crystal & system & functional & shortest Na-C distance [Å] & deformation energy of the sheet [eV] \\
\hline
one Na atom on suspended graphene with a V2 defect whose 4 dangling-bond atoms are exchanged alternately for N and O & at the transition state for passing through & r2SCAN+rVV10 & 2.61 & 0.59 \\